triclinic (NH4)2Co(H2P2O7)2·2H2O (P-1) / r²SCAN+U+rVV10 / net spin moment 0.08 μB/atom